Simulation summary

According to DFT-PBE, La2Ni2In (#65) has a total magnetic moment per atom of 0.00 μ_B/atom.

At the DFT-r2SCAN level, NiInSn (#166) shows a heat of formation of -0.19 eV/atom.